Calculated properties

- the gas-phase dissociative ionization e⁻ + Rh(allyl)3 → Rh(allyl)2⁺ + allyl + 2 e⁻: ωB97M-V//ωB97X-D3(BJ) (remark: not checked against measurements) thermochemical threshold energy at 0 K 8.31 eV
- the gas-phase dissociative ionization e⁻ + Mo(CO)4(SMe2) → Mo(CO)3(SMe2) + CO⁺ + 2 e⁻: ωB97M-V//ωB97X-D3(BJ) (remark: not checked against measurements) thermochemical threshold energy at 0 K 15.75 eV
- gas-phase ion-pair dissociation e⁻ + TaI₂ → TaI⁺ + I⁻ + e⁻: ωB97M-V//ωB97X-D3(BJ) (remark: not checked against measurements; a ground state's spin is unsure) thermochemical threshold energy at 0 K 7.88 eV
- the gas-phase dissociative ionization e⁻ + SiH2(SMe2) → SiH(SMe2)⁺ + H + 2 e⁻: CCSD(T)//ωB97X-D3(BJ) (remark: not checked against measurements) thermochemical threshold energy at 0 K 9.53 eV
- the gas-phase dissociative ionization e⁻ + Nb(O)Me2 → NbMe2 + O⁺ + 2 e⁻: ωB97M-V//ωB97X-D3(BJ) (remark: not checked against measurements) thermochemical threshold energy at 0 K 21.45 eV
- dissociative electron attachment to gas-phase YI₂(OH) producing YI₂⁻ and OH: B2GP-PLYP-D3(BJ)//ωB97X-D3(BJ) (remark: not checked against measurements) thermochemical threshold energy at 0 K 3.78 eV
- the gas-phase dissociative electron attachment e⁻ + AlMe3(CO) → AlMe2(CO) + CH3⁻: B2GP-PLYP-D3(BJ)//ωB97X-D3(BJ) (remark: not checked against measurements) thermochemical threshold energy at 0 K 3.04 eV
- dissociative (e,2e) reaction of gas-phase WH₆ leading to atomic H and rearranged WH₅⁺: ωB97M-V//ωB97X-D3(BJ) (remark: not checked against measurements) thermochemical threshold energy at 0 K 11.20 eV